Computed values

crystal, symmetry, system, method, remark, result
GaSn3Sb4, Pm-3m, -, "r2SCAN, from the Fermi surface", -, mean plasma frequency 7.62 eV
Ta4C3, P63/mmc, spin-orbit: if heavy, "Ziman's formula (on r2SCAN's electron-phonon coupling, with PBEsol's spin-orbit correction)", -, "rise of the phonon-limited resistivity with temperature at 300 K in r2SCAN, with any correction for spin-orbit coupling 0.426 % per K"
Na2Si2O5, No. 14, -, HSE06, -, theoretical band gap 6.38 eV
MgAl3GeN5, No. 20, -, r2SCAN, -, static dielectric constant 8.2
Pb4Sn2Sb2O13, No. 20, -, HSE06, -, theoretical band gap 2.41 eV
Na5Ca2LaN2, No. 164, spin-orbit: if heavy, "phonons alone in r2SCAN, at 300 K", -, "phonon-limited resistivity at 300 K in r2SCAN, with any correction for spin-orbit coupling 6.74 μΩ cm; mean free path of electrons at 300 K in r2SCAN, with any correction for spin-orbit coupling 32.2 nm"
MgCrIrS4, Imma, temperature: 300, Boltzmann equation in r2SCAN, without scattering by spins, mean lattice thermal conductivity in r2SCAN at 300 K 22.6 W/(m K); lattice thermal conductivity in its worst direction at 300 K by the Boltzmann equation in r2SCAN 19.28 W/(m K); ratio of the best direction's lattice thermal conductivity to the worst's at 300 K by the Boltzmann equation in r2SCAN 1.48
RaTaNbSe4, No. 57, "temperature: 600, bands: hse06, carriers: holes, doping: 19", strained cells' stresses (r2SCAN), -, "longitudinal modulus, as AMSET was given it 109 GPa"